Computed values

| compound | space group | system | method | remark | principal component of A(¹⁴N) with the smallest absolute value [MHz] | ¹⁴N principal hyperfine coupling constant (middle by magnitude) [MHz] | largest-magnitude principal value of the ¹⁴N hyperfine tensor [MHz] | core polarisation term of the ¹⁴N isotropic HFCC [MHz] |
|---|---|---|---|---|---|---|---|---|
| wurtzite AlN | P63mc | Ge on Al's site next to S on N's site, charge +1, spin 1/2, about Cs symmetry, nucleus: N with 3 Al at 1.89 to 1.91 Å and 1 Ge at 1.91 Å, 1.91 Å from the atom with the most spin | HSE06 | this charge is never the stable one | 36.5 | 36.8 | 50.1 | -3.72 |